{"formula": "Al4CO4", "sg": "Cmc21", "case": "temperature: 300, mass of: Al, mass: 58.0", "xc": "Boltzmann equation in r2SCAN, with Al's mass set to 58", "coherence fraction κC/(κP + κC) at 300 K from r2SCAN BTE calculations with one element's mass modified [%]": 1.00, "four-phonon contribution to the total scattering rate of heat-carrying phonons at 300 K with one element's mass modified (BTE, r2SCAN) [%]": 3.0, "phonon MFP at 50% κL accumulation at 300 K from the r2SCAN BTE with the atomic mass of one element modified [nm]": 204.0, "BTE-calculated LTC along the a axis at 300 K using r2SCAN with one element assigned a different mass [W m-1 K-1]": 46.84, "κl,b (300 K, BTE, r2SCAN, mass substitution on one element) [W m-1 K-1]": 29.28, "lattice thermal conductivity along the c axis at 300 K (BTE, r2SCAN, one element's mass modified) [W m-1 K-1]": 37.42}
{"formula": "ordered Hg0.5Cd0.5Te", "sg": "P-4m2", "case": "temperature: 300, mass of: Hg, mass: 65.4", "xc": "Boltzmann equation in r2SCAN+rVV10, with Hg's mass set to 65.4", "coherence fraction κC/(κP + κC) at 300 K from r2SCAN BTE calculations with one element's mass modified [%]": 7.00, "four-phonon contribution to the total scattering rate of heat-carrying phonons at 300 K with one element's mass modified (BTE, r2SCAN) [%]": 47.0, "phonon MFP at 50% κL accumulation at 300 K from the r2SCAN BTE with the atomic mass of one element modified [nm]": 15.3, "BTE-calculated LTC along the a axis at 300 K using r2SCAN with one element assigned a different mass [W m-1 K-1]": 1.31, "κl,b (300 K, BTE, r2SCAN, mass substitution on one element) [W m-1 K-1]": 1.31, "lattice thermal conductivity along the c axis at 300 K (BTE, r2SCAN, one element's mass modified) [W m-1 K-1]": 1.44}
{"formula": "Al2BiP", "sg": "I-42d", "case": "temperature: 300, mass of: Bi, mass: 121.8", "xc": "Boltzmann equation in r2SCAN+rVV10, with Bi's mass set to 121.8", "coherence fraction κC/(κP + κC) at 300 K from r2SCAN BTE calculations with one element's mass modified [%]": 0.56, "four-phonon contribution to the total scattering rate of heat-carrying phonons at 300 K with one element's mass modified (BTE, r2SCAN) [%]": 8.0, "phonon MFP at 50% κL accumulation at 300 K from the r2SCAN BTE with the atomic mass of one element modified [nm]": 506.4, "BTE-calculated LTC along the a axis at 300 K using r2SCAN with one element assigned a different mass [W m-1 K-1]": 25.50, "κl,b (300 K, BTE, r2SCAN, mass substitution on one element) [W m-1 K-1]": 25.50, "lattice thermal conductivity along the c axis at 300 K (BTE, r2SCAN, one element's mass modified) [W m-1 K-1]": 22.20}
{"formula": "zinc-blende beryllium polonide", "sg": "F-43m", "case": "temperature: 300, mass of: Be, mass: 24.0", "xc": "Boltzmann equation in r2SCAN+rVV10, with Be's mass set to 24", "coherence fraction κC/(κP + κC) at 300 K from r2SCAN BTE calculations with one element's mass modified [%]": 0.13, "four-phonon contribution to the total scattering rate of heat-carrying phonons at 300 K with one element's mass modified (BTE, r2SCAN) [%]": 41.4, "phonon MFP at 50% κL accumulation at 300 K from the r2SCAN BTE with the atomic mass of one element modified [nm]": 299.2, "BTE-calculated LTC along the a axis at 300 K using r2SCAN with one element assigned a different mass [W m-1 K-1]": 84.19, "κl,b (300 K, BTE, r2SCAN, mass substitution on one element) [W m-1 K-1]": 84.19, "lattice thermal conductivity along the c axis at 300 K (BTE, r2SCAN, one element's mass modified) [W m-1 K-1]": 84.19}
{"formula": "Y2ZrO5", "sg": "Pnma", "case": "temperature: 300, mass of: Zr, mass: 27.0", "xc": "Boltzmann equation in r2SCAN, with Zr's mass set to 27", "coherence fraction κC/(κP + κC) at 300 K from r2SCAN BTE calculations with one element's mass modified [%]": 12.00, "four-phonon contribution to the total scattering rate of heat-carrying phonons at 300 K with one element's mass modified (BTE, r2SCAN) [%]": 3.0, "phonon MFP at 50% κL accumulation at 300 K from the r2SCAN BTE with the atomic mass of one element modified [nm]": 35.3, "BTE-calculated LTC along the a axis at 300 K using r2SCAN with one element assigned a different mass [W m-1 K-1]": 4.57, "κl,b (300 K, BTE, r2SCAN, mass substitution on one element) [W m-1 K-1]": 7.99, "lattice thermal conductivity along the c axis at 300 K (BTE, r2SCAN, one element's mass modified) [W m-1 K-1]": 4.22}
{"formula": "chalcopyrite copper aluminum sulfide", "sg": "I-42d", "case": "temperature: 300, mass of: Cu, mass: 107.9", "xc": "Boltzmann equation in r2SCAN, with Cu's mass set to 107.9", "coherence fraction κC/(κP + κC) at 300 K from r2SCAN BTE calculations with one element's mass modified [%]": 2.09, "four-phonon contribution to the total scattering rate of heat-carrying phonons at 300 K with one element's mass modified (BTE, r2SCAN) [%]": 17.4, "phonon MFP at 50% κL accumulation at 300 K from the r2SCAN BTE with the atomic mass of one element modified [nm]": 281.2, "BTE-calculated LTC along the a axis at 300 K using r2SCAN with one element assigned a different mass [W m-1 K-1]": 5.60, "κl,b (300 K, BTE, r2SCAN, mass substitution on one element) [W m-1 K-1]": 5.60, "lattice thermal conductivity along the c axis at 300 K (BTE, r2SCAN, one element's mass modified) [W m-1 K-1]": 6.01}
{"formula": "schafarzikite-type MgSb2O4", "case": "temperature: 300, grain: 20, mass of: Sb, mass: 300.0", "xc": "Boltzmann equation in r2SCAN, with Sb's mass set to 300", "coherence fraction κC/(κP + κC) at 300 K from r2SCAN BTE calculations with one element's mass modified [%]": 6.71, "four-phonon contribution to the total scattering rate of heat-carrying phonons at 300 K with one element's mass modified (BTE, r2SCAN) [%]": 13.0, "phonon MFP at 50% κL accumulation at 300 K from the r2SCAN BTE with the atomic mass of one element modified [nm]": 33.3, "BTE-calculated LTC along the a axis at 300 K using r2SCAN with one element assigned a different mass [W m-1 K-1]": 3.15, "κl,b (300 K, BTE, r2SCAN, mass substitution on one element) [W m-1 K-1]": 3.15, "lattice thermal conductivity along the c axis at 300 K (BTE, r2SCAN, one element's mass modified) [W m-1 K-1]": 5.71}
{"formula": "BaSrMgP2", "sg": "Cmc21", "case": "temperature: 300, mass of: Mg, mass: 65.4", "xc": "Boltzmann equation in r2SCAN+rVV10, with Mg's mass set to 65.4", "coherence fraction κC/(κP + κC) at 300 K from r2SCAN BTE calculations with one element's mass modified [%]": 3.82, "four-phonon contribution to the total scattering rate of heat-carrying phonons at 300 K with one element's mass modified (BTE, r2SCAN) [%]": 3.6, "phonon MFP at 50% κL accumulation at 300 K from the r2SCAN BTE with the atomic mass of one element modified [nm]": 45.1, "BTE-calculated LTC along the a axis at 300 K using r2SCAN with one element assigned a different mass [W m-1 K-1]": 3.71, "κl,b (300 K, BTE, r2SCAN, mass substitution on one element) [W m-1 K-1]": 2.28, "lattice thermal conductivity along the c axis at 300 K (BTE, r2SCAN, one element's mass modified) [W m-1 K-1]": 2.73}
{"formula": "wurtzite CdS", "sg": "P63mc", "case": "temperature: 300, mass of: S, mass: 2.0", "xc": "Boltzmann equation in r2SCAN, with S's mass set to 2", "coherence fraction κC/(κP + κC) at 300 K from r2SCAN BTE calculations with one element's mass modified [%]": 0.51, "four-phonon contribution to the total scattering rate of heat-carrying phonons at 300 K with one element's mass modified (BTE, r2SCAN) [%]": 26.1, "phonon MFP at 50% κL accumulation at 300 K from the r2SCAN BTE with the atomic mass of one element modified [nm]": 301.5, "BTE-calculated LTC along the a axis at 300 K using r2SCAN with one element assigned a different mass [W m-1 K-1]": 14.66, "κl,b (300 K, BTE, r2SCAN, mass substitution on one element) [W m-1 K-1]": 14.66, "lattice thermal conductivity along the c axis at 300 K (BTE, r2SCAN, one element's mass modified) [W m-1 K-1]": 18.28}
{"formula": "Bi3Al5O12", "sg": "Ia-3d", "case": "temperature: 300, mass of: Bi, mass: 138.9", "xc": "Boltzmann equation in r2SCAN, with Bi's mass set to 138.9", "coherence fraction κC/(κP + κC) at 300 K from r2SCAN BTE calculations with one element's mass modified [%]": 46.01, "four-phonon contribution to the total scattering rate of heat-carrying phonons at 300 K with one element's mass modified (BTE, r2SCAN) [%]": 15.3, "phonon MFP at 50% κL accumulation at 300 K from the r2SCAN BTE with the atomic mass of one element modified [nm]": 21.0, "BTE-calculated LTC along the a axis at 300 K using r2SCAN with one element assigned a different mass [W m-1 K-1]": 2.46, "κl,b (300 K, BTE, r2SCAN, mass substitution on one element) [W m-1 K-1]": 2.46, "lattice thermal conductivity along the c axis at 300 K (BTE, r2SCAN, one element's mass modified) [W m-1 K-1]": 2.46}
{"formula": "corundum-type Mg4Ta2O9", "sg": "P-3c1", "case": "temperature: 300, mass of: Mg, mass: 65.4", "xc": "Boltzmann equation in r2SCAN, with Mg's mass set to 65.4", "coherence fraction κC/(κP + κC) at 300 K from r2SCAN BTE calculations with one element's mass modified [%]": 6.25, "four-phonon contribution to the total scattering rate of heat-carrying phonons at 300 K with one element's mass modified (BTE, r2SCAN) [%]": 4.8, "phonon MFP at 50% κL accumulation at 300 K from the r2SCAN BTE with the atomic mass of one element modified [nm]": 71.4, "BTE-calculated LTC along the a axis at 300 K using r2SCAN with one element assigned a different mass [W m-1 K-1]": 7.23, "κl,b (300 K, BTE, r2SCAN, mass substitution on one element) [W m-1 K-1]": 7.23, "lattice thermal conductivity along the c axis at 300 K (BTE, r2SCAN, one element's mass modified) [W m-1 K-1]": 8.25}
{"formula": "ordered MgGeSb1.5P0.5", "sg": "C2", "case": "temperature: 300, mass of: Sb, mass: 74.9", "xc": "Boltzmann equation in r2SCAN, with Sb's mass set to 74.9", "coherence fraction κC/(κP + κC) at 300 K from r2SCAN BTE calculations with one element's mass modified [%]": 0.83, "four-phonon contribution to the total scattering rate of heat-carrying phonons at 300 K with one element's mass modified (BTE, r2SCAN) [%]": 9.5, "phonon MFP at 50% κL accumulation at 300 K from the r2SCAN BTE with the atomic mass of one element modified [nm]": 140.0, "BTE-calculated LTC along the a axis at 300 K using r2SCAN with one element assigned a different mass [W m-1 K-1]": 9.18, "κl,b (300 K, BTE, r2SCAN, mass substitution on one element) [W m-1 K-1]": 8.95, "lattice thermal conductivity along the c axis at 300 K (BTE, r2SCAN, one element's mass modified) [W m-1 K-1]": 8.23}